Simulation summary

As2Se3 in #12, Ge_As defect, Wyckoff position 4i, 6-fold coordinated by Se, average bond length 2.68 Å
functional: r²SCAN+rVV10
r_min(Ge–Se), charge state q = +1: 2.37 angstrom
displacement of Ge from the lattice site in charge state +1: 0.81 angstrom
r_min(Ge–Se), charge state q = -1: 2.62 angstrom
displacement of Ge from the lattice site in charge state -1: 0.06 angstrom